Calculated properties

ordered Ge0.5Si0.5O2 (C2, No. 5), +1.5% uniaxial strain along [001] by HSE06@PBE => calculated band gap 6.32 eV